{"formula": "SnSi₅C₆", "sg": "No. 21", "case": "nitrogen substituting for carbon (N_{C}) (next to 4 Si), 1 in 12", "xc": "hybrid DFT (HSE06)", "theoretical largest spacing between adjacent energy levels near the Fermi level [eV]": 2.080, "theoretical energy gap between occupied and unoccupied states [eV]": 0.000}
{"formula": "In₃Al₃NP₅", "sg": "No. 156", "xc": "DFT-PBEsol", "theoretical energy gap between occupied and unoccupied states [eV]": 0.000}
{"formula": "BaSbAs₂", "sg": "No. 12", "case": "lead substituting for antimony (Pb_{Sb}), 1 in 8", "xc": "hybrid DFT (HSE06)", "ΔE_sub [eV]": 0.48}
{"formula": "InAlS₃", "sg": "No. 36", "xc": "MACE-MPA-0+D3(BJ) (machine-learned potential)", "atomic volume [Å³ per atom]": 21.7}
{"formula": "NbMoCo₄", "sg": "No. 164", "xc": "DFT-PBEsol", "remark": "without LO-TO splitting", "highest phonon wavenumber at q = 0 (without LO–TO splitting) [1/cm]": 398}
{"formula": "TiMoS2Te2", "sg": "P-6m2", "case": "Sb substituting for Mo, 1 in 4", "xc": "MS-PBEl", "remark": "doubtful: it includes the strain energy of another functional's geometry", "ΔE_sub [eV]": 3.12}
{"formula": "TaNbNi", "sg": "No. 69", "xc": "DFT (r2SCAN)", "lattice parameter a [Å]": 4.850, "unit cell dimension b [Å]": 8.679, "cell parameter along the c axis [Å]": 8.850}
{"formula": "Ba2Ag5BiS6", "sg": "C2/m", "case": "As substituting for S (next to 3 Ag, 2 Ba and 1 Bi), 8.33% As", "xc": "DFT-PBEsol", "remark": "doubtful", "total spin magnetic moment of the cell [μB]": 0.111, "maximum site-projected spin moment [μB]": 0.030}
{"formula": "Rb₂PdO₂", "sg": "No. 71", "xc": "DFT (LDA)", "theoretical E_g (direct) [eV]": 1.376}
{"formula": "ordered In₀.₅Al₀.₅As (112̄0)", "sg": "No. 156", "case": "4.1 Å film", "xc": "DFT (r2SCAN)", "E_vac − E_VBM [eV]": 5.75}
{"formula": "MgLaSn", "sg": "Fmmm", "xc": "SOGGA11", "mean density of states in a window of roughly ±0.4 eV centred on E_F [states/eV per atom]": 0.518}
{"formula": "MnRhSb (110)", "sg": "No. 216", "case": "6.4 Å film", "xc": "WC", "remark": "doubtful", "spin polarization near the Fermi level [%]": -1.15}
{"formula": "Zr₂NiCu (010)", "sg": "No. 11", "case": "8.3 Å film", "xc": "DFT (r2SCAN)", "average nearest-neighbor distance [Å]": 2.556, "slab thickness between the outermost nuclei [Å]": 6.351, "separation of the closest pair of atoms [Å]": 2.515}
{"formula": "ScPdGa (112̄0)", "sg": "No. 187", "case": "8.7 Å film", "xc": "MACE-MPA-0 (machine-learned potential)", "surface energy σ [J m-2]": 1.32}
{"formula": "TlSe-type InGaSe2", "sg": "I4/mcm", "case": "neutral Ga-on-Se antisite, 32-atom cell", "xc": "DFT (r2SCAN)", "average outward displacement of the defect's nearest neighbors [Å]": -0.052, "largest displacement of a host atom [Å]": 0.359}
{"formula": "Pd₇Au₆Sn₃", "sg": "No. 123", "case": "neutral tin vacancy (V_{Sn}) (next to 12 Pd), 32-atom cell, from the pure elements", "xc": "r²SCAN+SOC", "remark": "doubtful: it includes the strain energy of another functional's geometry", "formation enthalpy [eV]": 2.72}
{"formula": "Bi₂InFeO₆", "sg": "No. 146", "xc": "DFT (r2SCAN)", "lattice parameter a [Å]": 5.730, "cell parameter along the c axis [Å]": 14.26}
{"formula": "Co3NiSi2", "sg": "Pmn21", "case": "Fe substituting for Co (site 2 of 3), 1 in 12", "xc": "DFT (r2SCAN)", "ΔE_sub [eV]": 0.33}
{"formula": "Sr₂La₂MgIn₃", "sg": "No. 160", "xc": "DFT-PBEsol", "formation energy [eV atom⁻¹]": -0.38}
{"formula": "LaNiO₃ (010)", "sg": "No. 15", "case": "8.2 Å film", "xc": "PBEsol+DMFT", "maximum dynamically screened moment of a d shell in the paramagnetic state [μB]": 0.811, "maximum instantaneous local moment of a d shell [μB]": 1.381, "quasiparticle mass renormalization": 4.767}
{"formula": "TaMoS₃Se", "sg": "No. 160", "case": "neutral selenium on the sulfur site (Se_{S}) (site 2 of 3), 24-atom cell", "xc": "DFT (r2SCAN)", "remark": "doubtful: the cells may differ in a second way, such as a distortion that only some of them made, so their differences needn't come from the stated change", "mean density of states in a window of roughly ±0.4 eV centred on E_F [states/eV per atom]": 0.325}
{"formula": "ordered AlP₀.₈Sb₀.₂", "sg": "No. 8", "xc": "PET-OMat-S (machine-learned potential)", "polycrystalline shear modulus in the Voigt-Reuss-Hill approximation [GPa]": 40.77, "E_VRH [GPa]": 103.1, "Hill-averaged Poisson ratio": 0.265, "estimated Vickers hardness (empirical correlation) [GPa]": 6.156, "longitudinal sound speed in the polycrystalline material [km/s]": 6.728, "transverse elastic wave velocity in the polycrystal [km/s]": 3.804}
{"formula": "Ti₄InC₂P", "sg": "No. 187", "xc": "DFT-PBEsol", "remark": "without LO-TO splitting", "highest phonon wavenumber at q = 0 (without LO–TO splitting) [1/cm]": 622}
{"formula": "Ga₆Al₂N₅P₃", "sg": "No. 6", "xc": "B3LYP", "theoretical largest spacing between adjacent energy levels near the Fermi level [eV]": 1.350, "theoretical energy gap between occupied and unoccupied states [eV]": 1.350}